{"formula": "AgGaSeTe", "sg": "Cc", "case": "(010) surface, 12.9 Å film", "xc": "vdW-DF-cx", "remark": "doubtful: it includes the strain energy of another functional's geometry", "surface energy [J/m2]": 0.39}
{"formula": "Hf3ZrN4", "sg": "Imm2, orthorhombic", "case": "(100)-oriented surface, 7.9 Å film", "xc": "DFT-PBE", "surface energy [J/m2]": 2.46}
{"formula": "TiVO4", "sg": "Cmmm, orthorhombic", "case": "(100)-oriented surface, 12.9 Å film", "xc": "DFT-r2SCAN", "remark": "doubtful: it includes the strain energy of another functional's geometry", "surface energy [J/m2]": 0.31}
{"formula": "Fe3Ni2", "sg": "C2/m, monoclinic", "case": "(110)-oriented surface, 7.5 Å film", "xc": "DFT-PBEsol", "surface energy [J/m2]": 2.79}
{"formula": "SnGe4STe4", "sg": "R3m, rhombohedral", "case": "(11-20)-oriented surface, 6.3 Å film", "xc": "WC", "surface energy [J/m2]": 0.48}
{"formula": "YAl2N3", "sg": "Cmc2_1, orthorhombic", "case": "(110)-oriented surface, 15.0 Å film", "xc": "MACE-MPA-0 (machine-learned potential)", "surface energy [J/m2]": 1.43}
{"formula": "SnF2", "sg": "Fm-3m", "case": "(111) surface, 6.7 Å film", "xc": "LAK", "remark": "doubtful: it includes the strain energy of another functional's geometry", "surface energy [J/m2]": 0.01}
{"formula": "ZrTi4N5", "sg": "C2/m, monoclinic", "case": "(100)-oriented surface, 8.8 Å film", "xc": "DFT-PBEsol", "surface energy [J/m2]": 2.87}